Calculations on Cu₃KCs₂As₂ [R3̄m] with TM (remark: doubtful: the cell and its end members may not have kept one structure) yield a mixing energy relative to K₃Cu₃As₂ and Cs₃Cu₃As₂ in the R3̄m structure of 60.99 meV per atom.